First-principles data

CrPt5 (space group P4/mmm); PBEsol; second-order elastic constant C$_{13}$: 216.1 GPa; second-order elastic constant C$_{33}$: 399.2 GPa; second-order elastic constant C$_{44}$: 89.27 GPa; maximum site-projected spin moment: 0.380 Bohr magnetons; ν$_{VRH}$: 0.345; longitudinal wave speed c$_L$ in a polycrystal: 4.600 km/s
RbScTe$_2$ (space group P6$_3$/mmc); LDA; second-order elastic constant C$_{13}$: 24.09 GPa; second-order elastic constant C$_{33}$: 66.71 GPa; second-order elastic constant C$_{44}$: 24.79 GPa; ν$_{VRH}$: 0.260; longitudinal wave speed c$_L$ in a polycrystal: 3.566 km/s; polycrystalline shear wave velocity: 2.032 km/s
GeV$_2$S$_4$Se$_2$ (space group P$\bar{3}$m1); r²SCAN+rVV10; second-order elastic constant C$_{13}$: 13.52 GPa; second-order elastic constant C$_{33}$: 36.12 GPa; second-order elastic constant C$_{44}$: 12.32 GPa; maximum site-projected spin moment: 1.203 Bohr magnetons; ν$_{VRH}$: 0.270
SnHgSe$_2$ (space group P6$_3$mc); rVV10; second-order elastic constant C$_{13}$: 13.82 GPa; second-order elastic constant C$_{33}$: 37.85 GPa; second-order elastic constant C$_{44}$: 3.02 GPa; ν$_{VRH}$: 0.376
Li2ZrCl6 (space group R-3); rVV10; second-order elastic constant C$_{13}$: 7.44 GPa; second-order elastic constant C$_{33}$: 28.31 GPa; second-order elastic constant C$_{44}$: 6.01 GPa; ν$_{VRH}$: 0.271
ordered Rb$_{0.5}$Cs$_{0.5}$ZnAs (space group P$\bar{3}$m1); PBEsol; second-order elastic constant C$_{13}$: 8.82 GPa; second-order elastic constant C$_{33}$: 50.11 GPa; second-order elastic constant C$_{44}$: 14.64 GPa; ν$_{VRH}$: 0.222; longitudinal wave speed c$_L$ in a polycrystal: 3.655 km/s; polycrystalline shear wave velocity: 2.184 km/s
La$_2$CF$_2$ (space group P$\bar{3}$m1); PBEsol; second-order elastic constant C$_{13}$: 65.55 GPa; second-order elastic constant C$_{33}$: 148.7 GPa; second-order elastic constant C$_{44}$: 51.21 GPa; ν$_{VRH}$: 0.291; longitudinal wave speed c$_L$ in a polycrystal: 5.209 km/s; polycrystalline shear wave velocity: 2.830 km/s
NaCuC$_2$ (space group P4/mmm); HISS+SOC; second-order elastic constant C$_{13}$: 2.01 GPa; second-order elastic constant C$_{33}$: 415.5 GPa; second-order elastic constant C$_{44}$: 3.42 GPa; ν$_{VRH}$: 0.286
YRu (space group P6$_3$/mmc); PBEsol; second-order elastic constant C$_{13}$: 73.33 GPa; second-order elastic constant C$_{33}$: 282.3 GPa; second-order elastic constant C$_{44}$: 31.60 GPa; directionally averaged bare plasma frequency: 5.322 eV; Drude ħω_p (ab-plane component): 2.667 eV; intraband plasma frequency ω$_p$ (E ∥ c): 8.411 eV
PdNiGa2 (space group P4/mmm); PBEsol; second-order elastic constant C$_{13}$: 153.6 GPa; second-order elastic constant C$_{33}$: 189.4 GPa; second-order elastic constant C$_{44}$: 63.72 GPa; directionally averaged bare plasma frequency: 6.886 eV; Drude ħω_p (ab-plane component): 6.929 eV; intraband plasma frequency ω$_p$ (E ∥ c): 6.800 eV
PbB2SnO6 (space group R-3); PBEsol; second-order elastic constant C$_{13}$: 86.85 GPa; second-order elastic constant C$_{33}$: 117.3 GPa; second-order elastic constant C$_{44}$: 40.13 GPa; ν$_{VRH}$: 0.322; longitudinal wave speed c$_L$ in a polycrystal: 5.465 km/s; polycrystalline shear wave velocity: 2.803 km/s
Na3LuCl6 (space group R3); PBEsol; second-order elastic constant C$_{13}$: 16.38 GPa; second-order elastic constant C$_{33}$: 31.64 GPa; second-order elastic constant C$_{44}$: 10.36 GPa; ν$_{VRH}$: 0.323; longitudinal wave speed c$_L$ in a polycrystal: 3.409 km/s; polycrystalline shear wave velocity: 1.744 km/s
CsCdP (space group P63/mmc); GAM; second-order elastic constant C$_{13}$: 7.06 GPa; second-order elastic constant C$_{33}$: 37.48 GPa; second-order elastic constant C$_{44}$: 10.61 GPa; ν$_{VRH}$: 0.231; longitudinal wave speed c$_L$ in a polycrystal: 3.237 km/s; polycrystalline shear wave velocity: 1.914 km/s
VMoAs$_2$ (space group P$\bar{3}$m1); HSE06; second-order elastic constant C$_{13}$: 145.5 GPa; second-order elastic constant C$_{33}$: 397.7 GPa; second-order elastic constant C$_{44}$: 208.4 GPa; ν$_{VRH}$: 0.231; longitudinal wave speed c$_L$ in a polycrystal: 6.600 km/s; polycrystalline shear wave velocity: 3.905 km/s
NaScTe2 (space group P-3m1); LDA; second-order elastic constant C$_{13}$: 21.96 GPa; second-order elastic constant C$_{33}$: 62.92 GPa; second-order elastic constant C$_{44}$: 23.73 GPa; ν$_{VRH}$: 0.248; longitudinal wave speed c$_L$ in a polycrystal: 3.804 km/s; polycrystalline shear wave velocity: 2.202 km/s
ordered Ga$_{0.4}$Al$_{0.6}$As$_{0.8}$P$_{0.2}$ (space group R3m); PBEsol; second-order elastic constant C$_{13}$: 37.38 GPa; second-order elastic constant C$_{33}$: 146.4 GPa; second-order elastic constant C$_{44}$: 37.29 GPa; ν$_{VRH}$: 0.260; empirically estimated Vickers hardness: 6.388 GPa; longitudinal wave speed c$_L$ in a polycrystal: 5.631 km/s
VNi$_8$ (space group I4/mmm); PBEsol; second-order elastic constant C$_{13}$: 197.7 GPa; second-order elastic constant C$_{33}$: 315.6 GPa; second-order elastic constant C$_{44}$: 150.3 GPa; maximum site-projected spin moment: 0.225 Bohr magnetons; ν$_{VRH}$: 0.308; longitudinal wave speed c$_L$ in a polycrystal: 6.411 km/s
In$_2$BiTe (space group R$\bar{3}$m); LDA; second-order elastic constant C$_{13}$: 43.27 GPa; second-order elastic constant C$_{33}$: 75.18 GPa; second-order elastic constant C$_{44}$: 32.64 GPa; ν$_{VRH}$: 0.318; longitudinal wave speed c$_L$ in a polycrystal: 3.190 km/s; polycrystalline shear wave velocity: 1.649 km/s
InLaTe$_2$ (space group R3m); PBEsol; second-order elastic constant C$_{13}$: 25.29 GPa; second-order elastic constant C$_{33}$: 46.95 GPa; second-order elastic constant C$_{44}$: 17.84 GPa; ν$_{VRH}$: 0.313; longitudinal wave speed c$_L$ in a polycrystal: 2.840 km/s; polycrystalline shear wave velocity: 1.483 km/s
Ta2AuMg (space group P4/mmm); HSEsol; second-order elastic constant C$_{13}$: 111.3 GPa; second-order elastic constant C$_{33}$: 179.6 GPa; second-order elastic constant C$_{44}$: 117.8 GPa; ν$_{VRH}$: 0.320; longitudinal wave speed c$_L$ in a polycrystal: 4.045 km/s; polycrystalline shear wave velocity: 2.080 km/s
Ca$_2$ZnO$_2$ClBr (space group I4mm); GAM; second-order elastic constant C$_{13}$: 15.31 GPa; second-order elastic constant C$_{33}$: 17.77 GPa; second-order elastic constant C$_{44}$: 11.95 GPa; ν$_{VRH}$: 0.250; longitudinal wave speed c$_L$ in a polycrystal: 4.166 km/s; polycrystalline shear wave velocity: 2.405 km/s
Bi$_2$STeBr$_2$ (space group P3m1); LDA; second-order elastic constant C$_{13}$: 17.28 GPa; second-order elastic constant C$_{33}$: 33.45 GPa; second-order elastic constant C$_{44}$: 12.61 GPa; ν$_{VRH}$: 0.283
Hf$_2$SnSSe$_5$ (space group P3m1); rVV10; second-order elastic constant C$_{13}$: 12.14 GPa; second-order elastic constant C$_{33}$: 39.38 GPa; second-order elastic constant C$_{44}$: 8.53 GPa; ν$_{VRH}$: 0.257
HgBe$_3$S$_3$Se (space group R3m); PBEsol; second-order elastic constant C$_{13}$: 46.30 GPa; second-order elastic constant C$_{33}$: 187.8 GPa; second-order elastic constant C$_{44}$: 38.05 GPa; ν$_{VRH}$: 0.274; longitudinal wave speed c$_L$ in a polycrystal: 5.263 km/s; polycrystalline shear wave velocity: 2.936 km/s
BSi$_2$P (space group I$\bar{4}$2d); r2SCAN; second-order elastic constant C$_{13}$: 71.14 GPa; second-order elastic constant C$_{33}$: 234.4 GPa; second-order elastic constant C$_{44}$: 126.8 GPa; ν$_{VRH}$: 0.170; empirically estimated Vickers hardness: 16.11 GPa; longitudinal wave speed c$_L$ in a polycrystal: 10.01 km/s
ordered ZnS$_{0.2}$Te$_{0.8}$ (space group R3m); PBEsol; second-order elastic constant C$_{13}$: 31.54 GPa; second-order elastic constant C$_{33}$: 100.8 GPa; second-order elastic constant C$_{44}$: 21.89 GPa; ν$_{VRH}$: 0.299; longitudinal wave speed c$_L$ in a polycrystal: 3.960 km/s; polycrystalline shear wave velocity: 2.121 km/s
Rb$_4$HgP$_2$ (space group R$\bar{3}$m); GAM; second-order elastic constant C$_{13}$: 6.92 GPa; second-order elastic constant C$_{33}$: 34.93 GPa; second-order elastic constant C$_{44}$: 5.04 GPa; ν$_{VRH}$: 0.291; longitudinal wave speed c$_L$ in a polycrystal: 2.627 km/s; polycrystalline shear wave velocity: 1.426 km/s
K2BeGeCl6 (space group R3); PBEsol; second-order elastic constant C$_{13}$: 5.70 GPa; second-order elastic constant C$_{33}$: 6.76 GPa; second-order elastic constant C$_{44}$: 3.84 GPa; ν$_{VRH}$: 0.320; longitudinal wave speed c$_L$ in a polycrystal: 2.392 km/s; polycrystalline shear wave velocity: 1.230 km/s
NbRuSi (space group P-6m2); rev-vdW-DF2; second-order elastic constant C$_{13}$: 110.6 GPa; second-order elastic constant C$_{33}$: 371.9 GPa; second-order elastic constant C$_{44}$: 71.13 GPa; ν$_{VRH}$: 0.331; longitudinal wave speed c$_L$ in a polycrystal: 6.441 km/s; polycrystalline shear wave velocity: 3.236 km/s
Fe$_3$As$_2$ (space group P$\bar{3}$m1); PBEsol; second-order elastic constant C$_{13}$: 140.6 GPa; second-order elastic constant C$_{33}$: 183.0 GPa; second-order elastic constant C$_{44}$: 79.08 GPa; maximum site-projected spin moment: 0.961 Bohr magnetons; ν$_{VRH}$: 0.334; longitudinal wave speed c$_L$ in a polycrystal: 5.497 km/s
ordered Ba$_{0.25}$Ca$_{0.75}$O (space group P4/mmm); LDA; second-order elastic constant C$_{13}$: 56.39 GPa; second-order elastic constant C$_{33}$: 202.8 GPa; second-order elastic constant C$_{44}$: 52.84 GPa; ν$_{VRH}$: 0.261; longitudinal wave speed c$_L$ in a polycrystal: 6.523 km/s; polycrystalline shear wave velocity: 3.711 km/s
YSi$_2$NbO$_8$ (space group I$\bar{4}$); PBEsol; second-order elastic constant C$_{13}$: 142.9 GPa; second-order elastic constant C$_{33}$: 296.5 GPa; second-order elastic constant C$_{44}$: 78.12 GPa; ν$_{VRH}$: 0.309; longitudinal wave speed c$_L$ in a polycrystal: 8.320 km/s; polycrystalline shear wave velocity: 4.371 km/s